DFT results

Crystal & System & Functional & Remark & Result \\
\hline
H_int in a-InGaSnZnO, In:Ga:Sn:Zn = 2:1:1:2 & mean over sites & DD-PBE0 & a learned potential made the glass; not checked against measurements; some of its traps are shallow in r2SCAN, and may ionise in a larger cell & transition level ε(−/+) measured down from the CBM -0.53 eV; trap depth below E_C of the (+1/-1) level, after any downhill migration hop in each charge state -0.54 eV \\
amorphous In-Zn oxide (In:Zn = 2:1) & O atom (bonded to 2 In and 2 Zn at 1.96 to 2.28 Å), defect-free, quenched sample 6 & HSE06 on r2SCAN geometries & such values missed their lab check; a learned potential made the glass & ¹⁷O QCC (C_Q) 4.22 MHz \\